Computed values

| Compound | Symmetry | Case | Method | Result |
|---|---|---|---|---|
| Sr2TiNbO6 | P4/mmm | +3% biaxial strain in the (001) plane, other dimensions held | WC | density of states within about 0.2 eV of the Fermi level 0.230 states/eV per atom |
| HfN4Nb2Ta | P2/m | - | optB88-vdW | density of states within about 0.2 eV of the Fermi level 0.384 states/eV per atom |
| delta-tungsten mononitride | P-6m2 | under 10 GPa | PBEsol | density of states within about 0.2 eV of the Fermi level 0.492 states/eV per atom; mean Fermi velocity 7.336 10⁵ m/s |
| CoGaAl | F-43m | - | PBE | density of states within about 0.2 eV of the Fermi level 0.649 states/eV per atom; mean Fermi velocity 5.621 10⁵ m/s; shear modulus (Hill average) 42.52 GPa; Young's modulus (Hill average) 113.6 GPa; elastic constant C11 169.7 GPa; elastic constant C12 88.48 GPa |
| Ge2LaNi2 | I4/mmm | - | PBE | density of states within about 0.2 eV of the Fermi level 0.813 states/eV per atom; Drude plasma energy (mean over directions) 4.441 eV; Drude plasma energy (in the basal plane) 4.037 eV; Drude plasma energy (along c) 5.154 eV; resistivity times mean free path, ρλ (mean over directions) 11.73 10⁻¹⁶ Ω m²; resistivity times mean free path, ρλ (in the basal plane) 13.12 10⁻¹⁶ Ω m² |
| AlBNSb | Cm | - | optB88-vdW | density of states within about 0.2 eV of the Fermi level 0.323 states/eV per atom |
| TiNbS3Te | P3m1 | on the lattice of TiReS3Te | r2SCAN | density of states within about 0.2 eV of the Fermi level 0.648 states/eV per atom |
| S4Sn2WZr | P-6m2 | under biaxial strain of +2.25% in the (0001) plane | rev-vdW-DF2 | density of states within about 0.2 eV of the Fermi level 0.378 states/eV per atom; energy relative to the unstrained cell 11.34 meV/atom; mean in-plane stress, positive in tension 3.618 GPa |